Calculated properties

When cubic Mg$_{2}$C (space group Fm$\bar{3}$m) (under uniaxial strain of +2% in the [111] direction) is calculated with hybrid DFT (HSE06), the theoretical band-gap energy is 1.4 eV.
We ran v2-sregTM on tetragonal CaCoNiPb$_{2}$ (space group P4$_{2}$/mmc) and found that its theoretical band-gap energy is 0.0 eV.
When triclinic PdPt$_{3}$Si$_{4}$ (space group P$\bar{1}$) (under uniaxial strain of -1.5% in the [100] direction) is calculated with HISS+SOC, the theoretical band-gap energy is 0.0 eV.
When orthorhombic ZrTi$_{5}$Ga$_{2}$O$_{2}$ (space group Amm2) (cell parameters taken from Hf$_{5}$ZrGa$_{2}$O$_{2}$) is calculated with hybrid DFT (HSE06), the theoretical band-gap energy is 0.0 eV.
When MnCo2Tl3 (space group P4/mmm) is calculated with HSEsol, the theoretical band-gap energy is 0.0 eV.
When monoclinic C$_{6}$H$_{4}$ClNO (space group P2$_{1}$) is calculated with PBEsol+D3(BJ), the theoretical band-gap energy is 0.6 eV.
We ran DFT-PBEsol on NbCo2Ag (space group Fm-3m) and found that its theoretical band-gap energy is 0.0 eV.
When rhombohedral PdPbI$_{6}$ (space group R$\bar{3}$m) is calculated with PBEsol+DMFT, the theoretical band-gap energy is 0.0 eV.
We ran DFT (r2SCAN) on tetragonal W$_{2}$Fe$_{6}$SiGe$_{3}$ (space group I4mm) and found that its theoretical band-gap energy is 0.0 eV.
We ran DFT (LDA) on monoclinic C$_{2}$N$_{4}$O$_{4}$Te$_{3}$ (space group C2/c) (P = 3 GPa) and found that its theoretical band-gap energy is 0.3 eV.
When tetragonal YCoOsGe$_{2}$ (space group I$\bar{4}$m2) is calculated with DFT-PBEsol, the theoretical band-gap energy is 0.0 eV.
When hexagonal Y$_{8}$Au (space group P$\bar{6}$2m) is calculated with hybrid DFT (HSE06), the theoretical band-gap energy is 0.0 eV.
When triclinic ZnPb$_{4}$S$_{4}$Se (space group P1) is calculated with hybrid DFT (HSE06), the theoretical band-gap energy is 1.6 eV.
We ran hybrid DFT (HSE06) on orthorhombic FeS3U (space group Cmcm, no. 63) (uniaxially strained by +2.4% along [001], zero transverse strain) (remark: doubtful: the cell isn't fully relaxed) and found that its theoretical band-gap energy is 1.6 eV.
We ran SCAN on monoclinic C$_{6}$H$_{6}$IN (space group P2$_{1}$/m) and found that its theoretical band-gap energy is 3.8 eV.
When monoclinic CoNiSi$_{2}$ (space group P2$_{1}$/m) is calculated with hybrid DFT (HSE06), the theoretical band-gap energy is 0.0 eV.